Computed values

r2SCAN+rVV10 gives a surface Ru atom (bonded to 9 Ru, and to N of the adsorbate; 1.2 Å below the adsorbate-free surface's top heavy atom) beside intact adsorbed N2O on Ru(0001) slab with an ordered (2×2) overlayer of O adatoms in threefold hcp positions (¼ monolayer) (adsorption density 0.99 nm⁻²) (remark: at best metastable, as a reacted form is lower) a shortest Ru–Ru bond of 2.60 Å, a largest bond length d(Ru–Ru) of 2.71 Å and a Ru–N bond length to the adsorbate of 2.04 Å.